Calculated properties

Ni (Fm-3m), F migration by the interstitial mechanism, path: the lowest for long-range travel / PBEsol (remark: the same calculation in RPBE missed its lab check) / isotropic part of the saddle-point elastic dipole tensor relative to the orientation-averaged ground state (positive for expansion) -0.70 eV